Calculated properties

compound, symmetry, case, functional, quadrupolar coupling constant CQ for nitrogen-14 [MHz], net spin within the atom's Voronoi cell [electrons]
h-BN, P63/mmc, "Be on B's site next to Si on B's site, at the measured lattice, charge +1, spin 1/2, about C1 symmetry, nucleus: N with 2 B at 1.45 to 1.46 Å and 1 Be at 1.58 Å, with the most spin", r²SCAN on HSE06 geometries, 4.19, 0.426
AlN, -, "Mg-C pair (Mg_Al–C_N), charge -1, spin 1/2, about C3v symmetry, nucleus: N with 4 Al at 1.88 to 1.92 Å, 2.94 Å from the atom with the most spin, mean of 3 alike", r²SCAN on HSE06 geometries, 0.11, 0.041
beta-N4Si3, -, "Os substituting for Si (Os_Si), charge -1, spin 1/2, about Cs symmetry, nucleus: N with 2 Si at 1.66 to 1.68 Å and 1 Os at 2.01 Å, 2.01 Å from the atom with the most spin, mean of 2 alike", r²SCAN on HSE06 geometries, -1.88, 0.075